First-principles data

binary-encounter-Bethe (BEB) theory on G0W0 levels//ωB97X-D3(BJ) predicts that gaseous Si(NH2)(NMe2)2 (name: amidobis(dimethylamido)silicon) (remark: this method missed its lab check) has a peak electron-impact TICS of 24.0 Å². HSE06 on r²SCAN geometries gives Si$_3$Ge (P-4m2) with a substitutional Mg concentration of 7.5×10²⁰/cm³ (6.25% of Ge lattice sites) (ordered alloy, periodic array of neutral dopants, at the undoped r2SCAN lattice, no spin-orbit coupling) (remark: not checked against measurements; its carriers are neither clearly free nor bound; the valence band edge is ill-defined) a shift of the lowest minority-spin VBM-derived level upon doping of -0.471 eV, a host VBM character of the lowest VBM-derived minority-spin level of 37 %, a shift of the second-lowest minority-spin VBM-derived level upon doping of 0.497 eV and a minority-spin spectral weight of the second-lowest VBM sublevel of 60 %. rev-vdW-DF2 gives NO on CH$_2$CHCH$_2$-precovered Ir(111) (2.9 CH$_2$CHCH$_2$/nm²) (1.03 nm² cell) (remark: this method missed its lab check on clean surfaces) a ΔE$_{ads}$ (negative for stable adsorption) of -2.34 eV and a weakening of adsorption relative to the clean surface (positive if weaker) of -0.11 eV. PBEsol on r²SCAN+rVV10 geometries predicts that a shorted capacitor of wurtzite AlN (0001) between Pt(111) electrodes (8 cation planes thick, fcc Pt strained to fit the film, abrupt single-domain model, with 1 N added for each outermost cation at its top interface) (remark: not checked against measurements; an electrode reconstructed; such voltages were far off in lab checks, mostly with the wrong sign) has a built-in potential at zero displacement field (top minus bottom electron barrier) of -0.29 V. HSE predicts that a Ti–Zn defect pair (Ti$_\text{Al}$–Zn$_\text{Al}$) in wurtzite aluminum nitride (charge -1, spin 1/2, about Cs symmetry, nucleus: N with 2 Al at 1.84 Å, 1 Ti at 1.90 Å and 1 Zn at 2.05 Å, 1.9 Å from the atom with the most spin) has a ¹⁴N principal hyperfine coupling constant (smallest in magnitude) of -3.17 MHz, a ¹⁴N principal hyperfine coupling constant (middle by magnitude) of -3.27 MHz, a largest-magnitude principal component of the nitrogen-14 hyperfine interaction of -4.48 MHz and a core spin-polarisation contribution to the ¹⁴N Fermi contact term of 1.18 MHz. r²SCAN+rVV10 gives a surface Zr atom (bonded to 6 O; 1.8 Å below the adsorbate-free surface's top heavy atom) beside intact adsorbed GaEt3 on hydroxylated monoclinic ZrO2(-111), with 4.5 bridging OH per nm² (coverage 0.75 per nm²) (remark: a bond of the surface opens) a shortest Zr–O bond length of 2.08 Å and a longest Zr-O bond distance of 2.18 Å. GGA-PBEsol predicts that wurtzite AlN with Mg on 8.33% of the cation sites and Si on 8.33% of the cation sites ((0001) film at -2% biaxial strain, one quasi-random Al40Mg4Si4N48 cell, uniform polarization reversal through the layered hexagonal structure) (remark: not checked against measurements) has a barrier height for polarization switching of 541.1 meV per formula unit, an energy of the switched state referenced to the as-built state, dopants staying on the same sites of 1.9 meV per formula unit and a half the switched polarization along c of 144.0 μC cm⁻². r²SCAN+rVV10//rev-vdW-DF2 gives the reaction Ru(Me-amd)2(CO)2* → Ru(Me-amd)(CO)2* + Me-amd* on Ru(10-15) precovered with 5.9 CO per nm² (1.69 nm² cell, Me-amd: N,N'-dimethylacetamidinate) (remark: the same calculation in rev-vdW-DF2 missed its lab check on clean surfaces' barriers; any barrier to entering the layer is left out) an apparent activation energy relative to the gas-phase reactant of -5.81 eV. r²SCAN gives polar orthorhombic (Pca21) HfO2 with Y on 6.25% of the cation sites and compensating vacancies on 1.56% of the O sites (clamped to the polar phase's (001) plane at -2% biaxial strain, in its own lowest orientation, one quasi-random Hf30Y2O63 cell) (remark: not checked against measurements) a pseudocubic short-axis length of 4.945 Å, a pseudocubic lattice parameter b$_{pc}$, with a$_{pc}$ ≤ b$_{pc}$ ≤ c$_{pc}$ of 5.156 Å and a long-axis lattice parameter of the pseudocubic cell of 5.282 Å. HSE predicts that an As vacancy with added H near the interface of Al2O3 on Ga-terminated GaAs(001) (1.7 Å into the GaAs from interface 1, the upper cation-terminated (001) face of GaAs against Al2O3) (remark: one site in one model; includes a wider rearrangement of the stack; not checked against measurements) has a dissociation energy for release of a free H atom, defect charge q = -1 in both initial and final states of 1.84 eV. rev-vdW-DF2 gives Si in place of one Ti atom 0.4 Å below the Si/Ti-terminated TiSi(210) surface (axes b < c < a) (remark: this method missed its lab check on pure metals) a ΔE$_{sub}$ (Si from Si(s), Ti to Ti(s)) of 2.02 eV and an impurity segregation energy, E(this site) − E(same site type 5.1 Å deep) of -1.86 eV. RPBE at r²SCAN's lattice predicts that a Sn–C defect pair (Sn$_\text{Si}$–C$_\text{i}$) in silicon-I (charge -1, Cs symmetry, local vibrational mode: the 2nd highest of 4 found about its light atoms) (remark: the defect has a further local mode, which wasn't calculated) has a harmonic vibrational frequency (64-site supercell, single k-point) of 826 1/cm. r²SCAN with HSE06 band edges gives K on In's site in InAlP2 (space group P-4m2) a no-phonon line energy for hole trapping by the defect in charge state -2 of 1.27 eV, a relaxation energy for hole capture in charge state -2 of 0.25 eV, an average phonon energy for hole capture in charge state -2 of 23 meV, a Huang–Rhys factor (lower bound) for hole capture in the -2 charge state of 10.7, a classical NMP hole-capture barrier (initial charge state -2) of 1.04 eV and a PL FWHM (300 K, hole capture, initial charge -2) of 0.28 eV. HSE predicts that interstitial O near the interface of monoclinic HfO2(001) on amorphous SiO2 (6.3 Å into the monoclinic HfO2 from interface 1, bonded to 3 Hf + 1 O at charge +2, bonded to 3 Hf at charge -2) (remark: one site in one model) has a net magnetic moment (spin only) in charge state +1 of 1 μB, a nearest-neighbor distance of the O atom, to O, charge state +1 of 1.452 Å, an intrinsic atomic orbital (IAO) partial charge of O in charge state +1 of -0.39 e and a Hirshfeld spin moment of the O atom carrying the most spin, charge state +1 of 0.67 μB. ωB97M-V/C-PCM//B3LYP-D4 predicts that SiF$_3$–NHBH$_2$ + H2O (aqueous Si–N cleavage, SiBN cluster model) (3 further explicit waters, in pure water, associative path) (remark: this method missed its lab check; the change with temperature is unreliable; ωB97M-V's Si-N barriers are far below those from measured etch rates) has a decadic logarithm of the Eyring–Polanyi rate per bond in s⁻¹ at 80 °C in neat water of 2.6 and a decadic logarithm of the Eyring–Polanyi rate per bond in s⁻¹ at 160 °C in neat water of 3.0. r²SCAN molecular dynamics predicts that one impact of a neutral 25 eV Ar atom on fluorinated monoclinic HfO2(-111), with 18.3 F per nm², after 4.6 exchanges per nm² of O for 2 F (incident along the normal, on a line that passes 0.85 Å from F 2.1 Å below the top and 1.61 Å from Hf 2.9 Å below the top, slab at 0 K, at the moment of the greatest force on the projectile) (remark: one trajectory, not a mean) has an instantaneous force on the projectile of 21.6 eV/Å, a projectile–F nearest-neighbor distance of 1.67 Å and a projectile depth below the topmost host atom (negative if above) of 1.04 Å.